DFT results

## ordered Si₀.₅Sn₀.₅ (space group R3̄m), point defect Al_Sn, 25% Al
LDA results
average DOS within approximately ±0.4 eV of the Fermi level: 0.239 states/eV per atom

## aluminum indium gallium oxide (Al₂InGaO₆) (space group R3)
PBE results
V/N: 10 Å3/atom

## Ga4SeS3 (space group P3m1), As substituting for Se, under -2.4% of biaxial strain in the (0001) plane, 1 in 4
PBE+D3(BJ) results
lattice constant a: 3.546 Å
cell parameter along the c axis: 15.87 Å
average distance from the dopant site to its 3 nearest neighbors: 2.470 Å
atomic volume change ΔΩ/Ω0: 0.233 %

## AlGaAsP (space group Cm), (010) slab, 17.7 Å film
HSE06@PBE results
computed min. direct gap: 2.209 eV

## HgSO₄ (mercury(II) sulfate), point defect Au_Hg in a sheet, 1 in 4
revPBE+D3(BJ) results
remark: doubtful: it includes the strain energy of another functional's geometry
ΔE_sub: 2.4 eV

## zinc-blende GaP (space group F-43m), (110) surface, 9.7 Å film
GLLB-SC results
computed min. direct gap: 2.608 eV
lab value: bulk GaP (F-43m): smallest direct gap = 2.88 eV (0 K, optical absorption)

## LaYO₃ (lanthanum yttriate), (010)-cut slab, about 8 Å thick (on the ordered crystal's own axes), with Lu for the outermost La
HSE06@PBE results
computed min. direct gap: 4.372 eV

## ordered Al₀.₂₅In₀.₇₅Sb (space group P4̄3m)
PBE results
E_form: -0.1 eV atom⁻¹